Calculated properties

Ti4GaSnC2 (space group P-6m2); r²SCAN; 450 nm reflectance: 43 %; 550 nm reflectance: 49 %; 633 nm reflectance: 51 %; 650 nm reflectance: 52 %
NbAl2 (space group Cmmm); r²SCAN; 450 nm reflectance: 47 %; 550 nm reflectance: 45 %; 633 nm reflectance: 49 %; 650 nm reflectance: 50 %
Cu2Au8Al3 (space group Cmmm); r²SCAN; 450 nm reflectance: 69 %; 550 nm reflectance: 76 %; 633 nm reflectance: 83 %; 650 nm reflectance: 83 %
Pt2SnSe3 (space group P-3m1); r²SCAN; 450 nm reflectance: 49 %; 550 nm reflectance: 48 %; 633 nm reflectance: 50 %; 650 nm reflectance: 49 %
ZrNbAl4 (space group F-43m); r²SCAN; 450 nm reflectance: 52 %; 550 nm reflectance: 50 %; 633 nm reflectance: 55 %; 650 nm reflectance: 54 %
Nb2PdTe6 (niobium palladium telluride) (space group C2/m); r2SCAN+rVV10; 450 nm reflectance: 41 %; 550 nm reflectance: 41 %; 633 nm reflectance: 44 %; 650 nm reflectance: 44 %
Zr3C2N (space group I4/mmm); r²SCAN; 450 nm reflectance: 35 %; 550 nm reflectance: 31 %; 633 nm reflectance: 30 %; 650 nm reflectance: 30 %
La-Sc-In compound La3ScIn12 (space group P4/mmm); r²SCAN; 450 nm reflectance: 67 %; 550 nm reflectance: 72 %; 633 nm reflectance: 73 %; 650 nm reflectance: 73 %
La2Cu3Si5 (space group Ibam); r²SCAN; 450 nm reflectance: 55 %; 550 nm reflectance: 57 %; 633 nm reflectance: 58 %; 650 nm reflectance: 58 %
Sr-Pd-Cu-Ga compound SrPd2CuGa4 (space group R-3m); r²SCAN; 450 nm reflectance: 44 %; 550 nm reflectance: 61 %; 633 nm reflectance: 67 %; 650 nm reflectance: 68 %
La-Ru-Sn compound La5RuSn3 (space group P6_3/mcm); r²SCAN; 450 nm reflectance: 50 %; 550 nm reflectance: 49 %; 633 nm reflectance: 49 %; 650 nm reflectance: 49 %
Au6Zn2Ge (space group C2/m); r²SCAN; 450 nm reflectance: 67 %; 550 nm reflectance: 73 %; 633 nm reflectance: 77 %; 650 nm reflectance: 78 %